Calculated properties

- La8P3NS3 (R-3m, No. 166): DFT-r2SCAN electronic DOS in a window of about ±0.4 eV centered on the Fermi energy 0.597 states/eV per atom